Crystal  System  Theory  Remark  Result
atomic F adsorbed on AlN(0001), with three F for every four top Al atoms  adsorbate loading of 1.00 per nm²  r²SCAN+rVV10  the slab has an unscreened polarization field; a bond of the surface opens  total Bader charge summed over the adsorbate atoms, net of nuclear charge -0.92 e; VL shift upon adsorption -0.20 eV; absolute Hirshfeld spin moment of the adsorbate 0.01 Bohr magnetons
Ta(NtBu)(NEt2)3 adsorbed on amorphous Al2O3 with 7.2 F per nm²  molecular adsorbate, areal density 0.45 nm⁻²  r²SCAN+rVV10  one small patch, and a learned potential made the glass; the surface is metastable, as it has a lower form; a bond of the surface opens  total Bader charge summed over the adsorbate atoms, net of nuclear charge 0.09 e; VL shift upon adsorption -1.01 eV
HCl adsorbed on graphite(0001)  molecular adsorbate, areal density 0.77 nm⁻²  r²SCAN+rVV10  -  total Bader charge summed over the adsorbate atoms, net of nuclear charge -0.02 e; change in work function on adsorption (ΔΦ) 0.33 eV
CH2NC(ads) on Rh(111)  -  rev-vdW-DF2  -  q_Bader(ads) -0.21 e; adsorbate-induced work function change, one adsorbate per 1.01 nm² -0.56 eV; maximum harmonic vibrational wavenumber of the adsorbate 3092 cm-1